Computed values

Q: What does SCAN give for CN$_2$NbTa$_2$ (Cm, No. 8) (remark: doubtful: it includes the strain energy of another functional's geometry)?
A: The ΔE$_f$ is -0.99 eV/atom.

Task: estimate the DFT-PBEsol result for TaW5CN5 (P3m1).
Answer: ΔE$_f$ -0.09 eV/atom

Task: estimate the MACE-MPA-0 (machine-learned potential) result for Ag$_2$GePbS$_4$ (Ama2, No. 40).
Answer: ΔE$_f$ -0.32 eV/atom
Experimentally, Ag2GePbS4 (phase not stated) has a formation enthalpy of -303.6 kJ/mol (298 K, saturated solid solution based on the compound, extrapolated from 240-290 C, EMF).

Q: What does MACE-MPA-0 (machine-learned potential) give for the scandium iron aluminum nitride ScFe$_4$AlN$_2$ (P$\bar{6}$m2, No. 187) (remark: not the ground state)?
A: The ΔE$_f$ is -0.03 eV/atom.

Task: estimate the DFT-PBE result for the dysprosium iron palladium silicide Dy$_3$Fe$_{12}$Pd$_8$Si$_6$ (Fm$\bar{3}$m, No. 225).
Answer: ΔE$_f$ -0.35 eV/atom

Q: What does PET-MAD-S 1.6 (machine-learned potential) give for the lutetium ruthenium boride LuRuB (P$\bar{6}$2m, No. 189)?
A: The ΔE$_f$ is -0.52 eV/atom.

Task: estimate the DFT-PBE result for intermetallic TiNbRu$_2$ (P4/mmm, No. 123).
Answer: ΔE$_f$ -0.48 eV/atom

Q: What does PET-OMAD-S (machine-learned potential) give for In3Ga2Sb3As2 (Imm2)?
A: The ΔE$_f$ is -0.13 eV/atom.

Q: What does r²SCAN+D3(BJ) give for AgHgAsO3 (Cc)?
A: The ΔE$_f$ is -0.70 eV/atom.

Task: estimate the DFT-PBE result for the scandium indium aluminum nitride Sc$_3$InAlN$_5$ (C2/m, No. 12).
Answer: ΔE$_f$ -1.25 eV/atom

Task: estimate the r²SCAN+rVV10 result for TaMoSSe3 (P3m1) (remark: doubtful: it includes the strain energy of another functional's geometry).
Answer: ΔE$_f$ -0.91 eV/atom

Q: What does rVV10 give for Pt$_3$SSe$_9$V$_2$ (P3m1, No. 156) (remark: doubtful: it includes the strain energy of another functional's geometry)?
A: The ΔE$_f$ is -0.42 eV/atom.

Q: What does DFT-PBEsol give for Ge$_2$N$_4$Si (Cc, No. 9) (remark: doubtful)?
A: The ΔE$_f$ is -0.49 eV/atom.

Q: What does DFT-PBEsol give for the tantalum niobium oxide TaNbO$_5$ (Cmcm, No. 63) (remark: doubtful: it includes the strain energy of another functional's geometry)?
A: The ΔE$_f$ is -2.66 eV/atom.

Task: estimate the DFT-PBE result for the scandium copper aluminum oxide ScCu$_2$AlO$_4$ (P2/m, No. 10).
Answer: ΔE$_f$ -2.18 eV/atom

Task: estimate the PBE+D3(BJ) result for MoReS$_2$Se$_2$ (P3m1, No. 156).
Answer: ΔE$_f$ -0.54 eV/atom

Q: What does PBE+D3(BJ) give for Hf$_2$S$_7$SeSn$_2$ (P3m1, No. 156)?
A: The ΔE$_f$ is -1.08 eV/atom.

Task: estimate the rev-vdW-DF2 result for MoS$_2$SnTe$_2$ (P3m1, No. 156).
Answer: ΔE$_f$ -0.30 eV/atom

Q: What does DFT (r2SCAN) give for As$_2$Ga$_3$InP$_2$ (Amm2, No. 38) (remark: doubtful: it includes the strain energy of another functional's geometry)?
A: The ΔE$_f$ is -0.42 eV/atom.

Q: What does DFT-PBE give for C$_2$Co$_5$GeMg$_2$ (P4/mbm, No. 127)?
A: The ΔE$_f$ is -0.08 eV/atom.

Q: What does optB88-vdW give for As$_3$Ga$_2$In$_2$P (R3m, No. 160)?
A: The ΔE$_f$ is -0.28 eV/atom.

Task: estimate the MACE-MPA-0 (machine-learned potential) result for intermetallic Li$_2$LaCd (Fm$\bar{3}$m, No. 225).
Answer: ΔE$_f$ -0.10 eV/atom

Task: estimate the DFT-PBEsol result for the hafnium titanium nitride Hf$_3$TiN$_4$ (R$\bar{3}$m, No. 166).
Answer: ΔE$_f$ -1.96 eV/atom

Task: estimate the DFT (LDA) result for the tungsten antimonide WSb$_2$ (Fdd2, No. 43) (remark: doubtful: it includes the strain energy of another functional's geometry).
Answer: ΔE$_f$ 0.36 eV/atom

Task: estimate the DFT-PBEsol result for Ba2ZrTiO6 (P4/mmm).
Answer: ΔE$_f$ -3.29 eV/atom

Task: estimate the PET-OMat-S (machine-learned potential) result for the hafnium zirconium nitride Hf$_2$Zr$_3$N$_5$ (C2/m, No. 12).
Answer: ΔE$_f$ -1.82 eV/atom

Q: What does DFT-PBEsol give for the chromium manganese oxide CrMnO$_4$ (P2$_1$/m, No. 11)?
A: The ΔE$_f$ is -1.83 eV/atom.

Q: What does DFT-PBEsol give for the yttrium zirconium oxide Y$_2$Zr$_2$O$_7$ (Fd$\bar{3}$m, No. 227)?
A: The ΔE$_f$ is -3.55 eV/atom.
Measurements on Y2Zr2O7 (Fm-3m) find a formation enthalpy of -985.18 kcal/mol (298 K).

Q: What does PET-OMat-S (machine-learned potential) give for intermetallic Cu$_3$Co (P4/mmm, No. 123)?
A: The ΔE$_f$ is 0.17 eV/atom.

Q: What does PBE+D3(BJ) give for intermetallic AuSn$_3$ (Fm$\bar{3}$m, No. 225)?
A: The ΔE$_f$ is -0.01 eV/atom.

Task: estimate the MS2 result for the copper cadmium tin oxide Cu$_2$CdSnO$_4$ (I4mm, No. 107) (remark: doubtful: it includes the strain energy of another functional's geometry).
Answer: ΔE$_f$ -0.80 eV/atom

Task: estimate the DFT-PBE result for the tungsten hydride W$_3$H$_8$ (Cmmm, No. 65).
Answer: ΔE$_f$ 0.55 eV/atom